DFT results

orthorhombic AgInSnZr (space group Pmmm); PBEsol; electronic DOS in a window of about ±0.2 eV centered on the Fermi energy: 0.370 states/eV per atom; mean Fermi velocity ⟨v_F⟩: 6.181 10⁵ m/s; modulus of rigidity (Hill average): 41.63 GPa; E_VRH: 109.7 GPa; ħω_p (directional average): 5.162 eV; (ρλ)_avg over directions: 14.69 10⁻¹⁶ Ω m²
Sc2TiZnN (space group P4/mmm); PBEsol+SOC; electronic DOS in a window of about ±0.2 eV centered on the Fermi energy: 0.507 states/eV per atom
ScZr3 (space group P-6m2), on the lattice of YZr3; r2SCAN; electronic DOS in a window of about ±0.2 eV centered on the Fermi energy: 1.077 states/eV per atom; mean Fermi velocity ⟨v_F⟩: 2.349 10⁵ m/s; ħω_p (directional average): 2.697 eV; ω_p (basal plane): 3.011 eV; ω_p ∥ c: 1.919 eV; (ρλ)_avg over directions: 20.44 10⁻¹⁶ Ω m²
orthorhombic AlLaPd2 (space group Pmmn), lattice parameters set to SrPd2Al values; PBEsol (remark: doubtful); electronic DOS in a window of about ±0.2 eV centered on the Fermi energy: 0.606 states/eV per atom